Simulation summary

We ran r²SCAN+rVV10 on Mg4Se3S [R3m] and found that its volumetric mass density is 3.03 g/cm^3, its ΔE vs. competing phases is 39 meV/atom and its cohesive energy Ec is 3.80 eV per atom.
When Ca3GaO [Pm-3m] is calculated with r²SCAN, the volumetric mass density is 3.15 g/cm^3, the cohesive energy Ec is 3.90 eV per atom and the Fermi-level density of states is 0.311 per eV per atom.
When silicon dioxide [P6_222] is calculated with r²SCAN, the volumetric mass density is 2.44 g/cm^3, the ΔE vs. competing phases is 10 meV/atom and the cohesive energy Ec is 6.46 eV per atom. In experiments on SiO2 (P6222), the density is 2.533 g/cm³ (high quartz (hexagonal, called α in source), high-temperature form) and the cohesive energy is 1859 kJ/mol (β-quartz, 873 K, enthalpy of atomisation from thermochemical data).
We ran r²SCAN+rVV10 on Na3BiSe3 [P2_13] and found that its volumetric mass density is 4.88 g/cm^3, its ΔE vs. competing phases is 26 meV/atom and its cohesive energy Ec is 3.01 eV per atom.